First-principles data

Calculations on gas-phase Fe(C₂H₄)(CO)₄ fragmentation yielding Fe(C₂H₄)(CO)₃ and CO with r²SCAN-D4//ωB97X-D3(BJ) (remark: not checked against measurements; the double hybrid and the other functionals disagree; a ground state's spin is unsure) yield a bond dissociation energy at 0 K of 1.74 eV.
With r²SCAN+rVV10, we obtain for a surface N atom (bonded to 2 Si, and to B of the adsorbate; 0.3 Å below the adsorbate-free surface's top heavy atom) beside reacted BCl3 (split into BCl2 (on N and Si) and Cl (on Si)) on clean (0001) surface of β-Si₃N₄ (surface concentration Γ = 0.67 nm⁻²) (remark: the surface is metastable, as it has a lower form; other products may be lower) a shortest bond length N-Si of 1.75 Å, a longest bond length N-Si of 1.76 Å and a bond length N-B (to the adsorbate) of 1.39 Å.
With r²SCAN+rVV10, we obtain for methoxo(methyl)bis(methylcyclopentadienyl)hafnium adsorbed on a full inhibitor layer of acetylacetone (enol) (bound by Hacac → C5H7O2* + ½ H2; 2.5 per nm²) on bare Ru(0001) (1.57 nm² cell) a shortest distance from the molecule's H to an inhibitor's O of 2.34 Å, a height of the precursor's Hf above the undisturbed layer's top heavy atom of 0.4 Å and a net Bader charge of the adsorbed molecule of -0.01 e.
With transition-state theory on rev-vdW-DF2//r²SCAN+rVV10, we obtain for the reaction O-Ti(NMe2)3* + H2O → O-Ti(NMe2)2(OH)* + HNMe2 (co-reactant's ligand exchange; following O-H* + Ti(NMe2)4 → O-Ti(NMe2)3* + HNMe2; the grafted Ti is bonded to two O of the surface) on amorphous InGaZnO₄ surface bearing 6.9 OH groups per nm² (1.16 nm² surface cell) (remark: r2SCAN+rVV10 missed its lab check on barriers; a higher saddle may lie on the way; one patch of a glass that a learned potential made; the products lie above the transition state) a log10 of the rate constant of crossing the barrier in s⁻¹ (from the adsorbed state, 400 °C) of 7.0.
Calculations on the gas-phase dissociative ionization e⁻ + InMe3(PH3) → InMe2(PH3)⁺ + CH3 + 2 e⁻ with CCSD(T)//ωB97X-D3(BJ) (remark: not checked against measurements) yield a thermochemical threshold energy at 0 K of 8.06 eV.
Calculations on WF6 adsorbed on bare cubic TaN(100), distorted (coverage 0.65 per nm², intact) with r²SCAN+rVV10 (remark: a lower magnetic state wasn't used; the thin slab distorts; the surface is metastable, as it has a lower form; a bond of the surface opens) yield a net Bader charge on the adsorbate of -1.92 e and a work function change on adsorption of 1.35 eV.
With RPBE//rev-vdW-DF2, we obtain for the reaction CH2CCH* → CH2CC* + H* on Cu(111) an activation barrier from the adsorbed reactant of 1.47 eV.
With r2SCAN, we obtain for an O atom (bonded to 1 In and 2 Zn; 2.06 Å from the defect) at an O vacancy holding two H (charge +2; as one H on metal and a hydroxyl; the missing O was bonded to 1 Ga and 2 Zn; nearest metals Ga at 1.8 Å, Zn at 1.9 Å, Zn at 2.9 Å, Ga at 3.3 Å and Zn at 3.4 Å) in amorphous In-Ga-Zn oxide (In:Ga:Zn = 1:1:4) (remark: not checked against measurements; a learned potential made the glass; without the cell's charged background, about 0.2 eV higher per unit of positive charge; with the core hole its sign may differ) an initial-state O 1s binding-energy shift (relative to its element's mean in the defect-free film) of -0.31 eV and an initial-state O 1s binding-energy shift (relative to the same atom without the defect) of 0.31 eV.
Calculations on a Ga atom (neighbours O at 1.88, 1.90 and 1.90 Å; nearest metal Ga at 2.83 Å; 1.98 Å from the defect) with the most spin in its sphere at an O vacancy (charge +1; the missing O was bonded to 3 Ga; nearest metals Ga at 2.0 Å, Ga at 2.4 Å, Ga at 2.5 Å, Ga at 3.1 Å and Zn at 3.5 Å) in amorphous ternary oxide containing gallium and zinc in a mole ratio of 5 to 1 with LAK on r²SCAN geometries (remark: not checked against measurements; a learned potential made the glass; the isotropic part lacks core polarization; this form is never the stable one in HSE06) yield an isotropic ⁶⁹Ga hyperfine coupling of 4013 MHz, a principal ⁶⁹Ga hyperfine value (smallest in size) of 3927 MHz, a principal ⁶⁹Ga hyperfine value (middle in size) of 3930 MHz and a principal ⁶⁹Ga hyperfine value (largest in size) of 4181 MHz.
Calculations on the reaction Si-CH3 + HF → Si-F + CH4 of one molecule with one Si-CH3 bond in organosilica glass (SiCOH) with equimolar CH3 and Si (model composition Si₂₂C₂₂O₃₃H₆₆) (at a typical Si–C linkage of 1.84 Å, target Si bonded to 3 O and 1 C, leaving C to 3 H and 1 Si, with Si–C–X angles of 110°, 111° and 113°) with r²SCAN+rVV10 (remark: not checked against measurements; the glass is a bond-switching model) yield an energy of the molecule beside the bond before it reacts (relative to the free gas and the empty glass) of -0.54 eV.
With r²SCAN-D4/SMD//B3LYP-D4, we obtain for the aqueous cleavage of the Si-N bond of Si(NH2)2F-NHSiH3 (a cluster model of silicon nitride) by acid hydrolysis with H3O⁺ (4 further explicit waters, etchant at 1 mol/L, associative path) (remark: this method missed its lab check; probably overstates the barrier, as another protonated group would leave first; ωB97M-V's Si-N barriers are far below those from measured etch rates) a Gibbs energy barrier at 25 °C (largest rise from the reactants or any minimum reached first) of 31.6 kJ/mol and a log10 of the Eyring rate per bond in s⁻¹ (25 °C, 1 mol/L of etchant) of 7.3.
With r²SCAN+rVV10, we obtain for layered hexagonal phase of GaN containing magnesium at 8.33% and zirconium at 8.33% of the cation sites, constrained to stay flat (stress-free, Ga₄₀Mg₄Zr₄N₄₈ SQS supercell, one configuration) an effective coordination number of N of 3.7 and a mean bond length of N of 1.976 Å.
With ωB97M-V//ωB97X-D3(BJ), we obtain for the gas-phase reaction HfCpCl3 + Si(OH)2(OSiH3)2 → Hf(OSi(OH)(OSiH3)2)CpCl2 + HCl (second reactant: a molecular model of a geminal silanol; surface modeled: silica) (remark: not checked against measurements) an activation enthalpy at 298 K (from separated reactants, singlet path) of -9.8 kJ/mol.
With r²SCAN+rVV10, we obtain for one He atom in OSG (SiCOH) with a Si-CH₂-Si to Si-O-Si ratio of 1:3 (Si₃₂C₁₆O₄₈H₃₂ cell) (most favorable site in one cell, center to nearest glass atom 2.57 Å before insertion, shortest contact after insertion 2.59 Å for He–H, no thermal motion) (remark: the glass is a bond-switching model) a Bader charge of He of -0.01 e, a largest displacement of an atom of the glass of 0.05 Å and a strain energy of the glass of 0.00 eV.
With rev-vdW-DF2//r²SCAN+rVV10, we obtain for the reaction O-H* + Hf(NMe2)4 → O-Hf(NMe2)3* + HNMe2 (Hf(NMe2)4 = tetrakis(dimethylamido)hafnium) at a full inhibitor layer of methanethiol (bound by MeSH + OH* → CH3S* + H2O; 3.3 per nm²) on amorphous HfO2 with 6.7 OH per nm² (1.19 nm² cell) (remark: not checked against measurements; one patch of a glass that a learned potential made) a reaction energy (from the separated reactants to the adsorbed products) of -1.36 eV and a reaction energy (from the separated reactants to the separated products) of -0.89 eV.
Calculations on H elimination from cyclo[CH₂CH₂CH₂CHCH]* to give cyclo[CH₂CH₂CHCHCH]* + H* on the Si-terminated (011) face of RhSi in the MnP structure (b < a < c) with optB88-vdW//rev-vdW-DF2 (remark: the same calculation in rev-vdW-DF2 missed its lab check) yield an activation barrier from the adsorbed reactant of 0.79 eV and an energy of the transition state relative to the gas-phase reactant of -0.37 eV.